Simulation summary

[RPBE] Ni diffusion along the coincidence interface of Cu(111) with β-Si3N4(0001), matched at 9:1 surface cells, rotated by 0°, Si3N4 strained by -0.3% and -0.3% (remark: the same calculation in r2SCAN missed its lab check; an idealized interface): energy difference between substitutional Ni and the most stable state of Ni there = 0.00 eV, energy of the Ni_Cu–V_Cu pair relative to the most stable Ni state there = 0.66 eV, energy of the Ni interstitial/interstitialcy relative to the lowest-energy Ni configuration there = 0.29 eV